## MgZn7Se8 in F-43m, Pb on Mg's site, an ordered alloy
r²SCAN with HSE06 band edges results
remark: a further charge may be stable
highest stable defect charge state: 2 e
q_min (lowest stable charge state): 0.00 e

## clausthalite (lead selenide), Bi_Pb center
DFT-HSE06 results
remark: a further charge may be stable; this method missed its lab check
highest stable defect charge state: 1 e
q_min (lowest stable charge state): 0.00 e

## ordered AlSb0.125As0.875 in F-43m, no. 216, Sn_Sb center, alloy with an ordered atomic arrangement
DD-RSH-CAM results
remark: a lower state may be missing; a further charge may be stable; this method missed its lab check
highest stable defect charge state: 1 e
q_min (lowest stable charge state): -1 e

## rhombohedral YOF in R-3m, K on Y's site
r²SCAN with HSE06 band edges results
remark: the carriers may be the host's own; a charge may not be stable; a further charge may be stable
highest stable defect charge state: 2 e

## ordered GeSe0.25S0.75 in P-1, no. 2, Sb_S center, alloy with ordered site occupancy, 2i crystallographic site with 3 adjacent germanium atoms, 2.44 Å away on average
DFT-HSE06 results
remark: a charge may not be stable; a further charge may be stable; not checked against measurements
highest stable defect charge state: 1 e

## ordered Mg0.75Cd0.25Te in P-43m, no. 215, Gd_Mg center, alloy with an ordered atomic arrangement
DD-RSH-CAM results
remark: the carriers may be the host's own; this method missed its lab check
highest stable defect charge state: 1 e

## zinc-blende ZnSe in F-43m, Er on Zn's site
DD-RSH-CAM results
remark: this method missed its lab check
highest stable defect charge state: 1 e
q_min (lowest stable charge state): 0.00 e

## hafnium oxide in P42/nmc, no. 137, Ni_Hf center
DD-RSH-CAM results
remark: a further charge may be stable; this method missed its lab check
highest stable defect charge state: 6 e
q_min (lowest stable charge state): -4 e

## cubic perovskite strontium titanate, Ba_Ti center
DFT-HSE06 results
remark: a further charge may be stable
highest stable defect charge state: 0.00 e
q_min (lowest stable charge state): -2 e

## Al7BN8 in Cm, no. 8, Mg_B center, alloy with an ordered atomic arrangement
DD-RSH-CAM results
remark: a further charge may be stable; this method missed its lab check
highest stable defect charge state: 1 e

## zincblende cadmium telluride in F-43m, no. 216, Ge_Cd center
DFT-HSE06 results
remark: a further charge may be stable
highest stable defect charge state: 2 e
q_min (lowest stable charge state): 0.00 e

## B3 aluminum phosphide, Mn_Al center
DD-RSH-CAM results
remark: this method missed its lab check
highest stable defect charge state: 1 e
q_min (lowest stable charge state): -1 e

## zincblende aluminum antimonide, Li_Al center
r²SCAN+rVV10 with HSE06 band edges results
remark: a further charge may be stable
highest stable defect charge state: 0.00 e
q_min (lowest stable charge state): -2 e

## ordered In0.25Al0.75P in P-43m, no. 215, S_P center, alloy with an ordered atomic arrangement
DFT-HSE06 results
remark: this method missed its lab check
highest stable defect charge state: 1 e
q_min (lowest stable charge state): 0.00 e

## α-tellurium dioxide in P41212, no. 92, Ir_Te center
DFT-HSE06 results
remark: a charge may not be stable; a further charge may be stable
highest stable defect charge state: 2 e

## Bi3SbTe6 in R-3m, interstitial As, an ordered alloy
DD-RSH-CAM results
remark: a lower state may be missing; a further charge may be stable; this method missed its lab check
highest stable defect charge state: 3 e
q_min (lowest stable charge state): -1 e

## ordered In0.5Al0.5P in P-4m2, no. 115, K_In center
DFT-HSE06 results
remark: a further charge may be stable
highest stable defect charge state: 1 e
q_min (lowest stable charge state): -2 e

## Si2CN4 in Aea2, Cd on C's site
r²SCAN with HSE06 band edges results
remark: a further charge may be stable
highest stable defect charge state: 3 e
q_min (lowest stable charge state): -2 e

## ordered ZnSe0.25S0.75 in P-43m, no. 215, Hf_Zn center, alloy with an ordered atomic arrangement
DD-RSH-CAM results
highest stable defect charge state: 2 e
q_min (lowest stable charge state): -1 e

## 2H-MoTe2 in P63/mmc, interstitial W
r²SCAN+rVV10 with HSE06 band edges results
remark: a lower state may be missing; a further charge may be stable; a charge may not be stable
highest stable defect charge state: 2 e

## magnesium aluminate spinel, Er_Mg center
DFT-HSE06 results
remark: a further charge may be stable; this method missed its lab check
highest stable defect charge state: 1 e
q_min (lowest stable charge state): 0.00 e

## GaAl3P4 in P-43m, Li on Ga's site, an ordered alloy
DFT-HSE06 results
remark: a charge may not be stable
highest stable defect charge state: 4 e

## ordered Ga0.875Al0.125As in F-43m, no. 216, I_As center, ordered alloy, 16e Wyckoff site, mixed Al1Ga3 coordination shell, average bond length 2.45 Å
DD-RSH-CAM results
remark: a further charge may be stable
highest stable defect charge state: 2 e
q_min (lowest stable charge state): 0.00 e

## MgZn3Se4 in P-43m, P on Zn's site, an ordered alloy
r²SCAN with HSE06 band edges results
highest stable defect charge state: 3 e
q_min (lowest stable charge state): -1 e